Simulation summary

crystal	system	method	remark	result
amorphous HfO2 with 6.7 OH per nm²	reaction O-[C3H9Si]* + Hf(NMe2)4 → O-Hf(NMe2)3* + [C3H9Si]NMe2 (Hf(NMe2)4 = tetrakis(dimethylamido)hafnium) at a full inhibitor layer of (dimethylamino)trimethylsilane (bound by SiMe3(NMe2) + H* → SiC3H9* + C2H7N; 2.5 per nm²), less one molecule per cell,, 1.19 nm² cell, gas at 10 Pa	transition-state theory on HSE06-D3(BJ)//r2SCAN+rVV10	not checked against measurements; from a constrained structure, not a true saddle; one patch of a glass that a learned potential made; other bonds change too; with estimated vibrations	common logarithm of the net per-site reaction rate in s⁻¹ at 150 °C, competition from other reactions ignored -15.9; common logarithm of the net per-site reaction rate in s⁻¹ at 250 °C, competition from other reactions ignored -14.3; common logarithm of the net per-site reaction rate in s⁻¹ at 350 °C, competition from other reactions ignored -13.2
bare Si0.5Ge0.5(100), with buckled dimers (p(2×2))	reaction GeH4 → GeH3* + H*, 1.22 nm² cell, gas at 10 Pa	transition-state theory on r2SCAN+rVV10	this method missed its lab check on sticking probabilities; a by-product's leaving isn't counted; a lower path may exist; one random arrangement of the alloy; the product can fall back, so it assumes a further step that takes 1 s	common logarithm of the net per-site reaction rate in s⁻¹ at 150 °C, competition from other reactions ignored 2.0; common logarithm of the net per-site reaction rate in s⁻¹ at 250 °C, competition from other reactions ignored 1.9; common logarithm of the net per-site reaction rate in s⁻¹ at 350 °C, competition from other reactions ignored 1.9; common logarithm of the net per-site reaction rate in s⁻¹ at 450 °C, competition from other reactions ignored 1.2